DFT results

1. amorphous In-Ga-Zn oxide (In:Ga:Zn = 1:4:1), O atom (neighbours Ga at 1.86 Å (which has 4 O), Ga at 1.87 Å (4 O), Zn at 2.32 Å (5 O), In at 2.42 Å (4 O); 3.23 Å from the defect) at an O vacancy (charge 0; the missing O was bonded to 1 In and 1 Ga; nearest metals Ga at 1.6 Å, In at 1.7 Å, Ga at 2.8 Å, Zn at 3.0 Å and Ga at 3.7 Å), 1 eV broadening, energy scale calibrated to ZnO's measured peak: r²SCAN with half a core hole (remark: such values missed their lab check; a learned potential made the glass) onset of the O K-edge absorption (where the cross-section reaches 0.25 Mb) 532.37 eV, centroid of the O K-edge absorption (over 528 to 548 eV) 538.73 eV, peak energy of the O K-edge absorption (1st of 3 peaks) 536.5 eV, peak energy of the O K-edge absorption (2nd of 3 peaks) 538.0 eV, peak energy of the O K-edge absorption (3rd of 3 peaks) 541.5 eV
2. glassy In2O3, O atom (neighbours In at 2.12 Å (which has 6 O), In at 2.13 Å (5 O), In at 2.17 Å (6 O), In at 2.17 Å (6 O)), melt-quench model no. 6, without defects, 1 eV smearing, energy calibration from the experimental ZnO peak position: r²SCAN with a full core hole (remark: such values missed their lab check; a learned potential made the glass) onset of the O K-edge absorption (where the cross-section reaches 0.25 Mb) 531.99 eV, centroid of the O K-edge absorption (over 528 to 548 eV) 538.56 eV, peak energy of the O K-edge absorption (1st of 3 peaks) 533.5 eV, peak energy of the O K-edge absorption (2nd of 3 peaks) 537.6 eV, peak energy of the O K-edge absorption (3rd of 3 peaks) 539.2 eV